MgGeIn2Sb2O8 (space group Cm) by SevenNet-0 (machine-learned potential) (remark: doubtful: it relaxed to a cell whose proportions differ from the given one's by over 8%; without LO-TO splitting) → highest-frequency Γ mode without LO–TO splitting 615 cm^-1
orthorhombic PbSi4C7 (space group Amm2) by r2SCAN (remark: doubtful) → density of states N(E) averaged over approximately EF ± 0.4 eV 0.279 states/eV per atom